Simulation summary

| Compound | Symmetry | Case | Theory | Result | observed |
|---|---|---|---|---|---|
| Hf2GeN | P63/mmc | +2.4% (0001) biaxial strain | DFT (r2SCAN) | cell volume per atom 15.5 A^3/atom | - |
| Cd5STe4 | Imm2 | - | DFT (r2SCAN) | cell volume per atom 33.0 A^3/atom | - |
| ZnSb2Se | R3m | lattice parameters set to ZnSb2Te values | HSE06+D3(BJ) | theoretical min. direct gap 0.180 eV | - |
| HfNbBN | R3m | on the lattice of HfNbCN | DFT-PBEsol | bulk resistivity at room temperature 21.5 μΩ-cm | - |
| HfTi2Al4 | I4/mmm | - | hybrid DFT (HSE06) | density of states within about 0.2 eV of the Fermi energy 0.513 states/eV per atom | - |
| cubic CaZrF6 | Fm-3m | - | rev-vdW-DF2 | cell volume per atom 19.6 A^3/atom | - |
| MgLaCuZn | F-43m | - | DFT (LDA) | theoretical band gap 0.00 eV | - |
| TiSn2Se6 | C2/m | -2.4% axial strain in the [010] direction | r2SCAN+D3(BJ) | distance from Se to its farthest first-shell neighbor 2.749 Å; mean transverse normal strain 0.709 % | - |
| InGa3AlP5 | Cm | - | DFT-PBEsol | cell volume per atom 21.2 A^3/atom | - |
| BiTlF6 | R-3 | +1.2% (10-10) biaxial strain | DFT-PBEsol | energy difference ΔE with respect to the unstrained lattice 0.490 meV/atom; direction-averaged in-plane stress σip (positive for tension) 0.330 GPa | - |
| ScZr4 | I4/m | - | hybrid DFT (HSE06) | B0 83 GPa | - |
| Zr6CoSe2 | P-62m | - | DFT-PBEsol | formation energy per atom -0.80 eV atom⁻¹ | - |
| Hf4Al2CB | P-3m1 | - | optB86b-vdW | formation energy per atom -0.56 eV atom⁻¹ | - |
| C4O6 | P21/c | - | r2SCAN+D4 | theoretical min. direct gap 4.053 eV | - |
| Zr3ScAu4 | I4mm | - | MACE-MPA-0 (machine-learned potential) | formation energy per atom -0.53 eV atom⁻¹ | - |
| AgGaTe2 | I-42d | - | r2SCAN+D3(BJ) | theoretical band gap 0.74 eV | band gap 1.35 eV (chalcopyrite) |